DD-r²SCAN run on monoclinic HfO₂ (space group P2₁/c, #14), (V_O–Sn_Hf) defect complex, oxygen site having 3 hafnium neighbours, mean distance 2.08 Å, excess of spin-up over spin-down worth 0 μB at charge 0 and 1 μB at charge -1 (remark: from an extrapolated curve; such barriers missed their lab check, and real ones can be far lower) finished: electron capture barrier Eb (classical, CCD, initial charge state q = 0) = 0.03 eV